## C15 ZrZn₂ (Fd3̄m, #227), at 7.5 GPa
LDA results
density of states within about 0.2 eV of the Fermi level: 1.179 states/eV per atom